Simulation summary

crystal	symmetry	functional	RMS Fermi velocity v_F,rms [10⁵ m/s]	plasma energy along the a direction [eV]	b-axis plasma frequency [eV]	plasma frequency for light polarized along c [eV]
RhTaSi	Pnma, no. 62	r2SCAN	3.06	1.60	1.95	1.60
Y3Ni6Ge2	Im-3m	r2SCAN	2.10	1.34	1.34	1.34
Co₄Mn₃Ge	I4/mmm, no. 139	r2SCAN	2.28	2.74	2.74	2.95
MnAl2Si	P63/mmc	r2SCAN	4.04	3.52	3.52	1.91